{"compound": "aminated monoclinic HfO2 (001), bearing 3.8 bridging NH2 per nm² and 3.8 bridging OH per nm²", "system": "etch step *Hf + *NH2 + HI(g) → *Hf-I + NH3(g) (HI turning NH2 into NH3), surface area of 1.06 nm² per cell", "method": "r2SCAN+rVV10", "remark": "the surface is metastable, as it has a lower form", "equilibrium length of the newly formed Hf-I bond in the optimized product structure [Å]": 3.01}